First-principles data

monoclinic O4 Sn1 Zr1 [P21/c] by PET-OMAD-S (machine-learned potential) → bulk elastic modulus 220 GPa
trigonal Au1 Cu1 Sn2 [P-3m1] by PET-OMAD-S (machine-learned potential) → bulk elastic modulus 85 GPa
CdZn3O4 [Amm2] by MACE-MPA-0+D3(BJ) (machine-learned potential) → bulk elastic modulus 108 GPa
monoclinic Ag3 Cu3 Sn2 [Pm] by PET-OMAD-S (machine-learned potential) → bulk elastic modulus 100 GPa
cubic Ga4 Mg1 O8 Zn1 [F-43m] by DFT (PBEsol) → bulk elastic modulus 181 GPa
TiZr2SiO8 [C2/m] by rigid-ion Morse (force field) → bulk elastic modulus 266 GPa
delafossite AgInO2 by DFT (PBE) → bulk elastic modulus 108 GPa
AlBAs2 [P-4m2] by PET-OMat-S (machine-learned potential) → bulk elastic modulus 90 GPa